First-principles data

- TaPd2Ni [I4/mmm]: HISS bulk modulus 245 GPa
- HfZnGa$_{2}$ [P4/mmm]: GGA-PBEsol bulk modulus 118 GPa
- Al$_{4}$GaN$_{5}$ [I$\bar{4}$]: r²SCAN bulk modulus 209 GPa
- Pd$_{8}$CuAg [P4/m]: EAM (force field) bulk modulus 180 GPa
- Zr3Pt4Sb4 [I-42m]: r²SCAN bulk modulus 123 GPa
- BaSc$_{2}$Se$_{4}$O$_{12}$ [P$\bar{1}$]: MACE-MPA-0 (machine-learned potential) bulk modulus 38 GPa
- MoIr$_{3}$Pt$_{2}$ [C2/m]: MACE-MPA-0 (machine-learned potential) bulk modulus 326 GPa
- Hg$_{2}$Cd$_{3}$SSe$_{4}$ [R3m]: Stillinger-Weber (force field) bulk modulus 55 GPa